DFT results

When Ga2Al2AsSb3 in R3m (-0.5% biaxial strain parallel to (0001)) is calculated with GGA-PBEsol, the lattice parameter a is 4.249 angstrom, the c lattice constant is 41.89 angstrom, the ρ is 4.819 g/cm3, the mean NN distance is 2.577 angstrom, the min. As–1NN distance is 2.462 angstrom and the longest As–X distance (X = first-shell neighbor) is 2.556 angstrom.
When chalcopyrite BeSiN2 (-0.8% strain applied along the [001] axis) is calculated with MACE-MPA-0 (machine-learned potential), the energy relative to the unstrained structure is 0.512 meV per atom and the uniaxial normal stress (compression negative) is -2.415 GPa.
We ran rSCAN on TaNbTiN3 in P-6 and found that its density of states N(E) averaged over approximately EF ± 0.4 eV is 0.247 states/eV per atom.
We ran GGA-PBE on BaSi in Cmcm (under 1.5 GPa) and found that its longest Ba–X distance (X = first-shell neighbor) is 4.142 angstrom and its change in cell volume is -4.099 %.
When Pd4Pt2Si3 in Amm2 is calculated with PET-OMat-S (machine-learned potential), the isotropic shear modulus μ (Hill approximation) is 50.77 GPa and the E_Hill is 139.4 GPa.
We ran GGA-PBE on WO2 in P21/c and found that its calculated bandgap energy is 0.00 eV.
When Tm2Y2Fe13B4 in Cmmm is calculated with GGA-PBE, the cell volume per atom is 14.0 Å^3/atom.
We ran r²SCAN+D3(BJ) on Sr2MgMoO6 in I4/m and found that its enthalpy of formation is -2.95 eV/atom.